CaBiO₂Cl (I4mm) / r²SCAN+rVV10 / fraction of the positive contribution to thermal expansion canceled by modes with negative Grüneisen parameters at 300 K (r2SCAN): 0.00 % / minimum eigenvalue of the thermal expansion tensor at T = 300 K calculated with r2SCAN: 13.9 ppm/K / largest principal thermal expansion coefficient at 300 K calculated with r2SCAN: 29.9 ppm/K